Calculated properties

formula; symmetry; system; functional; remark; result
Ru in place of one Si atom 3.2 Å below the Si-terminated Mo3Si(110) surface; -; -; rev-vdW-DF2; this method missed its lab check on pure metals; E_sub (Ru replacing Si, solid Ru and Si as references) 1.69 eV
Σ41 (540)[001] symmetric tilt grain boundary in bcc Mo; -; -; RPBE; the same calculation in r2SCAN missed its lab check; grain-boundary energy, γ_GB 1.313 J/m^2
Sc_Al–V_N complex at the 180° (101̄0) domain wall in wurtzite AlN; -; the zigzag inversion boundary IDB*, charge +1, defect at (0.333, 0.667, 0) and (0.333, 0.667, -0.5) of the non-polar parent's cell, one defect per 93 Å² of wall; r2SCAN on r2SCAN+rVV10 geometries; "not checked against measurements; uncorrected for its images' field, which can attract the wall"; "binding energy of the defect to the domain wall, positive for attraction 0.240 eV; magnitude of ΔE between the domains on either side of the wall 0.217 eV"
α-Al₂O₃; #167; In_Al defect, charge -1, spin 1/2, about C3 symmetry; HSE06; this charge is never the stable one; "sum of Al atomic spin populations 0.04 electrons; sum of In atomic spin populations 0.40 electrons; sum of O atomic spin populations 0.55 electrons"
a-InGaZnO₄ at a low density of 5.24 g/cm³; -; "O atom (of a hydroxyl; neighbours Zn at 2.04 Å (which has 4 O), Zn at 2.18 Å (5 O), In at 2.24 Å (5 O); H at 0.968 Å; 0.97 Å from the defect) at interstitial H (charge -1; as a hydroxyl; nearest metals Zn at 2.5 Å, In at 2.7 Å, Zn at 2.7 Å, Ga at 3.0 Å and Zn at 3.2 Å)"; LAK on r2SCAN geometries; "such values missed their lab check; a learned potential made the glass; metals trap two of the electrons, and in HSE06 such forms are almost never as stable as charge +1; includes a lasting rearrangement of the glass"; "¹⁷O quadrupole coupling constant (C_Q) -6.92 MHz; quadrupole asymmetry parameter η 0.29"
gas-phase dissociative ionization e⁻ + Mo(OEt) → Mo + OEt⁺ (rearranged) + 2 e⁻; -; -; B2GP-PLYP-D3(BJ)//ωB97X-D3(BJ); not checked against measurements; thermochemical threshold E_th(0 K) 9.43 eV
alpha-AlF₃ (011̄2) slab with one surplus AlF₃ formula unit on the surface; -; "ligand transfer F* + BCl3 → Cl* + BFCl2, which hands Cl to the added Al atom (originally bonded to 5 F; already with 2 Cl in place of as many F), 1.92 nm² cell"; rev-vdW-DF2//r2SCAN+rVV10; not checked against measurements; adsorption energy before reaction (negative if bound) -0.83 eV
the (413) twin boundary in C11b MoSi2; -; -; RPBE; not checked against measurements; work of separation of the interface 2.53 J/m^2
amorphous indium gallium zinc oxide with an atomic ratio of In:Ga:Zn = 2:2:1; -; "O atom (bonded to 3 In; 3.85 Å from the defect) at interstitial H (charge -1; as H on metal; nearest metals Zn at 1.6 Å, In at 2.0 Å, In at 3.3 Å, Ga at 3.4 Å and In at 3.6 Å)"; HSE06 on r2SCAN geometries; "such values missed their lab check; a learned potential made the glass; usually not the lowest form at this charge; includes a lasting rearrangement of the glass"; ¹⁷O quadrupole coupling constant (C_Q) 4.74 MHz
bare Ru(0001); -; "MoO2Cl2 adsorbed on a full inhibitor layer of aniline (bound by aniline → C6H6N* + ½ H2; 1.9 per nm²), less one molecule per cell,, 1.57 nm² cell, gas at 10 Pa"; transition-state theory on r2SCAN+rVV10; "not checked against measurements; with estimated vibrations"; log10 of the equilibrium fractional coverage by the intact molecule at 400 °C, ignoring reactions 0.0
intermediate in the aqueous cleavage of the Si-C bond of Si(OH)3-CH2NH2 (a cluster model of a low-k film, as made or after a plasma) by HF; -; "3 further explicit waters, etchant at 1 mol/L, associative path; at this point: adduct"; B3LYP-D4/C-PCM; -; "Si–C distance to the leaving group 1.908 Å; new Si–F bond length 1.747 Å; bond angle between the newly attached and departing groups 87 degrees"
amorphous indium gallium zinc oxide with an atomic ratio of In:Ga:Zn = 1:4:1; -; "O atom (bonded to 3 Ga; to 3 Ga and 1 Zn without the defect; 3.92 Å from the defect) at interstitial H (charge -1; as a hydroxyl; nearest metals Ga at 2.4 Å, Ga at 2.5 Å, In at 2.6 Å, Ga at 2.7 Å and In at 2.9 Å)"; HSE06 on r2SCAN geometries; "such values missed their lab check; a learned potential made the glass; metals trap two of the electrons, and in HSE06 such forms are almost never as stable as charge +1; includes a lasting rearrangement of the glass"; ¹⁷O quadrupole coupling constant (C_Q) 4.35 MHz